Compound	Space group	System	Theory	Remark	Result	measured
carborundum	P3m1, no. 156	2 GPa	rev-vdW-DF2	-	length of lattice vector a 2.783 Å; lattice parameter c 9.691 Å; density ρ 3.074 g/cm^3; nearest-neighbor distance averaged over all atoms 1.788 Å; shortest Si–neighbor distance in the first coordination shell 1.762 Å; longest Si bond length in the first coordination shell 1.975 Å	SiC (2H, P63mc) at ambient pressure: density = 3.214 g/cm³ (293 K)
Ti2AgCu3	P3m1, no. 156	-	SevenNet-0 (machine-learned potential)	-	elastic stiffness c44 28.54 GPa; polycrystalline Poisson's ratio ν (Hill average) 0.452	-
GeIn2STe3	-	two-dimensional structure	PET-OMAD-S (machine-learned potential)	-	formation energy per atom -0.23 eV atom⁻¹	-
EuPdCdZn	F-43m, no. 216	-	PBEsol	-	formation energy per atom -0.37 eV atom⁻¹	-
Pb2ZrSnO6	Cm, no. 8	+1.2% (001) biaxial strain	HSE06@PBE	-	theoretical band gap E_g 3.66 eV	-
ZnBi2SnO6	R3, no. 146	-	PBEsol	-	reciprocal of the direction-averaged inverse hole effective mass 2.101 m_0	-
MgRh2Al	Fm-3m, no. 225	-	PW91	-	frequency of the lowest Γ-point optical mode (negative values denote imaginary frequencies) 187.7 cm⁻¹	-
Sr2SnPbO6	P4/mmm, no. 123	-	r2SCAN	-	volume per atom 14.2 Å³ per atom	-
PbZrO3	P4mm	-2% biaxial strain in the (001) plane	PET-MAD-S 1.6 (machine-learned potential)	-	strain energy per atom 8.287 meV/atom; mean biaxial stress (tension positive) -4.417 GPa	-
TiTa	I41/amd, no. 141	-	PBEsol	-	mean density of states in a window of roughly ±0.2 eV centred on E_F 1.712 states/eV per atom	-
BaCaTi2O6	I-42m	-	PBEsol	-	frequency of the lowest Γ-point optical mode (negative values denote imaginary frequencies) -114.3 cm⁻¹	-
monoclinic HfO2	P21/c	-	LDA	-	static ε_r 16.9	static permittivity = 18 (monoclinic, 298 K, approximate)
TaWMo2C4	P-6m2, no. 187	-	PBEsol	-	volume per atom 12.1 Å³ per atom	-
GeSiO4	P-6m2	at 4 GPa	r2SCAN	-	average electron effective mass 0.55 m_0	-
PtSe2	-	sheet, +2% biaxial strain in its plane	r2SCAN	-	valence band maximum below the vacuum level 5.97 eV	-
Ni3In2Bi2	C2/m, no. 12	+2.4% (010) biaxial strain, out-of-plane dimension fixed	PBEsol	-	nearest-neighbor distance averaged over all atoms 2.633 Å; shortest Ni–neighbor distance in the first coordination shell 2.608 Å; longest Ni bond length in the first coordination shell 2.933 Å	-
hexagonal boron nitride	-	+0.5% (0001) biaxial strain	optB88-vdW	-	strain energy per atom 1.585 meV/atom; mean biaxial stress (tension positive) 5.146 GPa	-
ordered In1.5Ga0.5S3	R3, no. 146	under uniaxial strain of +1.5% in the [11-20] direction	PET-OMAD-S+D3(BJ) (machine-learned potential)	-	volume per atom 20.4 Å³ per atom	-
Ba2CoMoO6	Fm-3m	at 4.5 GPa	LAK	-	net magnetic moment μ 0.30 μB per atom	-
TiRuO3	R-3, no. 148	-	PBE+U	-	theoretical band gap E_g 0.44 eV	-
CrTiCN	Pm, no. 6	-	PBEsol	-	formation energy per atom -0.89 eV atom⁻¹	-
ScTaCl8	P2, no. 3	+2% (001) biaxial strain	optB88-vdW	-	strain energy per atom 2.630 meV/atom; mean biaxial stress (tension positive) 0.748 GPa	-
Ti4Si3Ge	P2/m	+0.5% biaxial strain in the (001) plane	PBE	-	length of lattice vector a 4.396 Å; b 3.671 Å; lattice parameter c 7.559 Å; density ρ 4.760 g/cm^3; nearest-neighbor distance averaged over all atoms 2.620 Å; shortest Ge–neighbor distance in the first coordination shell 2.673 Å	-
BiInSe3	-	two-dimensional structure, uniaxial strain ε_yy = +1.2%, y in-plane and ⊥ shortest lattice vector	LDA	-	conduction band minimum below the vacuum level 5.39 eV	-
ScBiAl2O6	R3	-1.6% uniaxial strain along [1-100]	PBE	-	strain energy per atom 2.345 meV/atom; uniaxial stress σ (positive in tension) -4.207 GPa	-
Sr2TiSnO6	C2/m, no. 12	-	PBE	-	density ρ 5.598 g/cm^3; nearest-neighbor distance averaged over all atoms 2.103 Å; length of lattice vector a 9.824 Å; b 5.680 Å; lattice parameter c 5.712 Å; β (conventional cell) 125.4 degrees	-
GdScO3	P3m1	on the lattice of GdLuO3	PBEsol	-	nearest-neighbor distance averaged over all atoms 2.172 Å; Sc-site bond length averaged over the 4 nearest neighbours 2.090 Å	-
magnesium germanium nitride	R3m, no. 160	+2% (0001) biaxial strain	PBE	-	strain energy per atom 8.894 meV/atom; mean biaxial stress (tension positive) 5.602 GPa	-
Ir2RhAl3	P4/mmm, no. 123	-	PBE	-	length of lattice vector a 3.010 Å; lattice parameter c 9.035 Å; density ρ 11.52 g/cm^3; nearest-neighbor distance averaged over all atoms 2.602 Å	-
ordered K0.5Rb0.5Au	Fm-3m, no. 225	-2.4% (001) biaxial strain	r2SCAN	-	strain energy per atom 3.404 meV/atom; mean biaxial stress (tension positive) -0.689 GPa	-
ordered Mo0.5W0.5Te2	-	two-dimensional structure, biaxial in-plane strain ε = +1.5%	PET-MAD-S 1.6 (machine-learned potential)	without LO-TO splitting	top zone-centre optical mode 274 cm⁻¹	-
Mo3WS8	-	sheet, +3.2% biaxial strain in its plane	revPBE	-	theoretical band gap E_g 1.00 eV	-